First-principles data

crystal; method; remark; static dielectric constant
Si0.88Ba0.12O1.88 glass; r2SCAN; a learned potential made the glass; 5.17